DFT results

According to DFT-r2SCAN, rhombohedral K$_3$Na$_3$ZnF$_8$ in No. 166 has an electrons per atom (filled shells, K 3p) of 6.0, a band centre from the valence band top (filled shells, K 3p) of -10.62 eV, an electrons per atom (filled shells, Zn 3d) of 10, a band centre from the valence band top (filled shells, Zn 3d) of -2.62 eV, an electrons per atom (filled shells, F 2p) of 5.8 and a band centre from the valence band top (filled shells, F 2p) of -1.54 eV.
According to r2SCAN+U, Y-211 (Y211) has an electrons per atom (filled shells, O 2p) of 5.1 and a band centre from the valence band top (filled shells, O 2p) of -1.90 eV.
At the DFT-r2SCAN level, orthorhombic V$_{14}$WFe in No. 65 shows an electrons per atom (filled shells, V 3d) of 4.0, a band centre from the Fermi level (filled shells, V 3d) of -1.42 eV, an electrons per atom (filled shells, W 5d) of 5.2, a band centre from the Fermi level (filled shells, W 5d) of -2.29 eV, an electrons per atom (filled shells, Fe 3d) of 6.8 and a band centre from the Fermi level (filled shells, Fe 3d) of -2.20 eV.
At the DFT-r2SCAN level, tetragonal SrRhGa$_6$ in No. 123 shows an electrons per atom (filled shells, Rh 4d) of 8.4, a band centre from the Fermi level (filled shells, Rh 4d) of -2.59 eV, an electrons per atom (filled shells, Ga 4s) of 1.1, a band centre from the Fermi level (filled shells, Ga 4s) of -6.62 eV, an electrons per atom (filled shells, Ga 4p) of 2.1 and a band centre from the Fermi level (filled shells, Ga 4p) of -3.39 eV.